Q: What does r²SCAN give for W-site Ga in amorphous WSi2 (mean over sites) (remark: not checked against measurements; a learned potential made the glass; some hops differ from the host atom's; only 2 sites gave a value; sites were chosen for an easy hop of the host's atom)?
A: The binding energy to a neighboring W vacancy (positive = attractive) is 0.40 eV and the Q − Q_self for the vacancy hop, with W as the self-diffusing atom (barrier difference less binding) is -1.50 eV.

Task: estimate the r²SCAN result for W-site Pd in amorphous Ta40W35Si25 (mean over sites) (remark: not checked against measurements; a learned potential made the glass; only 1 site gave a value; sites were chosen for an easy hop of the host's atom).
Answer: binding energy to a neighboring W vacancy (positive = attractive) 0.27 eV, ΔE‡ for the hop into a neighboring W vacancy 2.21 eV and Q − Q_self for the vacancy hop, with W as the self-diffusing atom (barrier difference less binding) -0.83 eV